{"formula": "TiSi", "sg": "Pnma", "case": "Nb on Ti's site", "xc": "r²SCAN", "net Bader charge of niobium [e]": 0.86, "local magnetic moment on Nb [μB]": 0, "defect relaxation volume [Å3]": 1.1, "shortest niobium-silicon distance [Å]": 2.58, "shortest niobium-titanium distance [Å]": 3.18}
{"formula": "dissociation of adsorbed SiH2CH3 into adsorbed SiHCH3 and H on the Si/Ti-terminated Ti5Si3(0001) surface", "xc": "harmonic transition-state theory on optB88-vdW//rev-vdW-DF2", "remark": "the same calculation in rev-vdW-DF2 missed its lab check on barriers; the program warned about an electronic state", "log10 of the forward rate constant in s⁻¹ at 200 °C": 5.9, "log10 of the forward rate constant in s⁻¹ at 300 °C": 7.1, "log10 of the forward rate constant in s⁻¹ at 400 °C": 8.0, "log10(k_rev/s⁻¹) at 300 °C, per site at unit coverages": 2.5}
{"formula": "gas-phase abstraction Ir(acac)3 + H → Ir(CH3C(O)CHC(CH2)O)(acac)2 + H2", "case": "acac: acetylacetonate", "xc": "ωB97M-V//ωB97X-D3(BJ)", "remark": "this method missed its lab check on transition metals' reaction enthalpies", "enthalpy of reaction at 298 K [kJ mol⁻¹]": -35.5, "ΔG_r at 1 bar and 100 °C [kJ mol⁻¹]": -45.8, "ΔG_r at 1 bar and 200 °C [kJ mol⁻¹]": -49.2, "ΔG_r at 1 bar and 300 °C [kJ mol⁻¹]": -52.8, "ΔG_r at 1 bar and 400 °C [kJ mol⁻¹]": -56.5}
{"formula": "hydrogen segregated at the Cu(111)∥Al-terminated wz-AlN(0001) coincidence interface", "case": "most stable interstitial site, one solute atom per 0.72 nm², matched at 13:9 surface cells, rotated by 13.9°, AlN strained by -2.2% and -2.2%", "xc": "r²SCAN", "remark": "not checked against measurements; an idealized interface, with no sites tried inside the AlN", "solute segregation energy, referenced to an interstitial site in bulk Cu (negative values favour segregation) [eV]": -0.38}
{"formula": "unfunctionalized AlN(10-10)", "case": "ordered monolayer of the carboxylic acid C12H24O2 (R-COOH → RCOO* + H*, R = undecyl, H* on a surface anion), 3.24 molecules per nm², 1 per cell", "xc": "optB88-vdW on rev-vdW-DF2 geometries", "remark": "not checked against measurements", "energy change per molecule on reaction of the gas with the uncoated surface (negative if energy is released) [eV]": -5.82}
{"formula": "CF2 adsorbed on Ge(100)-(2×1), with one SH and one H on each dimer, and every SH on the same side of the row", "case": "coverage 0.78 per nm², intact", "xc": "r2SCAN+rVV10", "remark": "at best metastable, as a reacted form is lower in r2SCAN+rVV10", "slab deformation energy [eV]": 0.03, "E_def(adsorbate) [eV]": 0.00, "adsorbate-slab interaction energy, excluding deformation energies [eV]": -0.29, "nonlocal correlation contribution to the adsorption energy (dispersion) [eV]": -0.11, "change in zero-point energy upon adsorption [eV]": 0.03, "highest harmonic wavenumber of the adsorbate [1/cm]": 1178}
{"formula": "CF2 adsorbed on GaAs(100)-(2×2), ending in As dimers with one H each", "case": "coverage 0.78 per nm², reacted: its C on 2 As, inserted into a surface bond, and in the surface 1 As-As bond opened", "xc": "RPBE-D3//r2SCAN+rVV10", "remark": "not checked against measurements; other products may be lower", "reactive chemisorption energy, gas-phase reference (negative = exothermic) [eV]": -1.62}
{"formula": "the reaction WH2Cp2* + H* → WHCp2* + H2* on W(110)", "xc": "harmonic transition-state theory on RPBE//rev-vdW-DF2", "remark": "an adsorbate's ring lies on the surface, and has nearly left its metal; the barrier may be far too high, as the path may not begin at the reactant's lowest pose", "log10 of the forward rate constant in site⁻¹ s⁻¹ at 200 °C and unit coverages": -6.1, "log10 of the forward rate constant in site⁻¹ s⁻¹ at 300 °C and unit coverages": -2.5, "log10 of the forward rate constant in site⁻¹ s⁻¹ at 400 °C and unit coverages": -0.1, "log10(k_rev/s⁻¹) at 300 °C, per site at unit coverages": 3.0}
{"formula": "amorphous InZnO_x (In/Zn = 1/5)", "case": "O atom (bonded to 4 Zn; 3.97 Å from the defect) at interstitial H (charge +1; as a hydroxyl; nearest metals Zn at 2.4 Å, Zn at 2.4 Å, Zn at 2.6 Å, Zn at 2.6 Å and In at 2.7 Å)", "xc": "r²SCAN", "remark": "such values missed their lab check; a learned potential made the glass", "¹⁷O QCC (C_Q) [MHz]": 1.52, "asymmetry η_Q of the quadrupole coupling tensor": 0.33}
{"formula": "aqueous [Sn(SO4)2]²⁻", "case": "distorted pyramidal, with the ion at the apex, singlet, ligand bound by 4 sulfuryl O; ligand, in any protonation state: sulfate", "xc": "B3LYP-D4/C-PCM with no outer waters", "shortest bond length from Sn to the ligand's sulfuryl O [Å]": 2.242, "longest bond length from Sn to the ligand's sulfuryl O [Å]": 2.445}
{"formula": "β-Si3N4(0001) with 6.0 OH and 6.0 NH per nm²", "case": "etch step (*N)2(*NH)Si(OH) + HF(g) + H2O(g) → (*N)2(*NH)SiF + H2O(g) + H2O(g) (HF replacing OH, with H2O as the proton's relay), 1.50 nm² cell", "xc": "r2SCAN+rVV10", "remark": "the surface is metastable, as it has a lower form", "zero-point contribution to the pre-reaction co-adsorption energy of the two molecules [eV]": 0.19, "ZPE(separated products) − ZPE(separated reactants) [eV]": 0.00}
{"formula": "hydroxylated α-Al2O3(0001) surface with 15.3 bridging OH groups per nm²", "case": "C atom (in a molecule with no bond to the surface; bonded to 3 H and C) of intact adsorbed BuOH, coverage 0.73 per nm²", "xc": "PBEsol ΔSCF on r2SCAN+rVV10 geometries", "remark": "not checked against measurements", "core-level C 1s binding-energy shift (relative to C bonded to 3 H and C in gaseous BuOH) [eV]": -0.79}